DFT results

the relaxation of a second structure type (r²SCAN) predicts that zinc-blende InAs (F-43m) (type: rock salt) has a ΔV/V for the transformation to the NaCl-type structure of -19.4 % and an Eg(rock salt) − Eg(starting phase) at the DFT level of -0.08 eV.